Simulation summary

Within CCSD(T)//ωB97X-D3(BJ), the vapor-phase oxidative addition (OA) step RhCl₃ + SiH₄ → RhH(SiH₃)Cl₃ (remark: the same calculation in ωB97M-V missed its lab check on activation energies; a ground state's spin is unsure; its basis overbinds saddles with such heavy atoms, so the barrier is probably too low) is found to have a transition-state enthalpy at 298 K (relative to the separated reactants, singlet path, step 1 of 2) of -54.6 kJ/mol.
the vapor-phase oxidative addition (OA) step Ni(CO)₃ + HI → NiHI(CO)₃ was studied in r²SCAN-D4//ωB97X-D3(BJ) (remark: the same calculation in ωB97M-V missed its lab check on activation energies; one step's saddle wasn't found in DFT), where its transition-state enthalpy at 298 K (relative to the separated reactants, singlet path, step 2 of 2) equals 7.6 kJ/mol.
the vapor-phase oxidative addition (OA) step Ir(CH₂CHCH₂)(CO)₂ + H₂ → IrH₂(CH₂CHCH₂)(CO)₂ was studied in PBE0-D3(BJ)//ωB97X-D3(BJ) (remark: the same calculation in ωB97M-V missed its lab check on activation energies; DFT didn't confirm the whole path), where its transition-state enthalpy at 298 K (relative to the separated reactants, singlet path, step 1 of 2) equals 15.0 kJ/mol.
the gas-phase reaction HfCpCl3 + Si(NH2)4 → Hf(NH2)Cl3 + Si(NH2)3(cyclo[CHCHCHCHCH]) (second reactant: a molecular model of an amino group; surface modeled: silicon nitride) was studied in ωB97M-V//ωB97X-D3(BJ) (remark: not checked against measurements; another of the model's groups binds in the highest saddle, which may lie too low), where its transition-state enthalpy at 298 K (relative to the separated reactants, singlet path, step 1 of 2) equals 84.4 kJ/mol.
Within CCSD(T)//ωB97X-D3(BJ), the homogeneous gas reaction in which SiCl₄ and AlH(CH₃)₂ swap ligands to yield SiHCl₃ and Al(CH₃)₂Cl (remark: not checked against measurements) is found to have a transition-state enthalpy at 298 K (relative to the separated reactants, singlet path, step 2 of 2) of -0.9 kJ/mol.
Within PBE0-D3(BJ)//ωB97X-D3(BJ), the gas-phase oxidative addition RhCp + Si2H6 → Rh(SiH3)2Cp (remark: the same calculation in ωB97M-V missed its lab check on activation energies) is found to have a transition-state enthalpy at 298 K (relative to the separated reactants, triplet path, step 2 of 2) of -148.5 kJ/mol.
Within PBE0-D3(BJ)//ωB97X-D3(BJ), Pt(CH₃)₂(CO)₂ + SiH₄ → Pt(SiH₃)(CH₃)(CO)₂ + CH₄ (silylation, gas phase) (remark: not checked against measurements) is found to have a transition-state enthalpy at 298 K (relative to the separated reactants, singlet path, step 1 of 2) of 80.8 kJ/mol.
the gas-phase ligand exchange Pt(MeCp)(CH3)3 + AlCl3 → Pt(CH3)3Cl + Al(MeCp)Cl2 was studied in ωB97M-V//ωB97X-D3(BJ) (remark: not checked against measurements), where its transition-state enthalpy at 298 K (relative to the separated reactants, singlet path, step 1 of 2) equals -23.7 kJ/mol.
the gas-phase oxygen transfer Co(CO)3 + N2O → CoO(CO)3 + N2 was studied in PW6B95-D3(BJ)//ωB97X-D3(BJ) (remark: the same calculation in ωB97M-V missed its lab check on activation energies; spin-contaminated), where its transition-state enthalpy at 298 K (relative to the separated reactants, doublet path, step 2 of 2) equals 84.0 kJ/mol.
Within PW6B95-D3(BJ)//ωB97X-D3(BJ), the vapor-phase oxidative addition (OA) step MoCl₄ + N₂H₄ → Mo(NH₂)₂Cl₄ (remark: the same calculation in ωB97M-V missed its lab check on activation energies) is found to have a transition-state enthalpy at 298 K (relative to the separated reactants, triplet path, step 2 of 2) of 44.5 kJ/mol.
Within ωB97M-V//ωB97X-D3(BJ) (ωB97X-V for some structures), the gas-phase protolysis Ni(acac)2 + N2H4 → Ni(NH2NH)(acac) + Hacac (Hacac: acetylacetone (enol), acac: acetylacetonate) (remark: this method missed its lab check on activation energies; a ground state's spin is unsure; spin-contaminated) is found to have a transition-state enthalpy at 298 K (relative to the separated reactants, singlet path, step 2 of 2) of 50.6 kJ/mol.
Within ωB97M-V//ωB97X-D3(BJ), the homogeneous gas reaction in which BCl₃ and BH₃ swap ligands to yield BHCl₂ and BH₂Cl (remark: not checked against measurements) is found to have a transition-state enthalpy at 298 K (relative to the separated reactants, singlet path, step 2 of 2) of -15.8 kJ/mol.
the gas-phase ligand exchange Rh(C2H4)2Cp + AlH3 → RhH(C2H4)2 + AlH2Cp was studied in r²SCAN-D4//ωB97X-D3(BJ) (remark: not checked against measurements), where its transition-state enthalpy at 298 K (relative to the separated reactants, singlet path, step 1 of 2) equals 5.4 kJ/mol.
Within PBE0-D3(BJ)//ωB97X-D3(BJ), the homogeneous gas reaction in which Rh(CH₂CHCH₂)₃ and AlH(CH₃)₂ swap ligands to yield RhH(CH₂CHCH₂)₂ and Al(CH₂CHCH₂)(CH₃)₂ (remark: not checked against measurements) is found to have a transition-state enthalpy at 298 K (relative to the separated reactants, singlet path, step 2 of 2) of -48.3 kJ/mol.
the vapor-phase oxidative addition (OA) step Ru(CO)₃ + CH₄ → RuH(CH₃)(CO)₃ was studied in PW6B95-D3(BJ)//ωB97X-D3(BJ) (remark: the same calculation in ωB97M-V missed its lab check on activation energies; part of the path wasn't followed, so the barrier may be higher), where its transition-state enthalpy at 298 K (relative to the separated reactants, singlet path) equals 3.2 kJ/mol.
Within PBE0-D3(BJ)//ωB97X-D3(BJ), the gas-phase ligand exchange Rh(acac)(cod) + BH3 → RhH(cod) + BH2OC(CH3)(CHC(CH3)(O)) (acac: acetylacetonate, cod: 1,5-cyclooctadiene) (remark: not checked against measurements; a lower saddle may exist) is found to have a transition-state enthalpy at 298 K (relative to the separated reactants, singlet path, step 2 of 2) of -16.1 kJ/mol.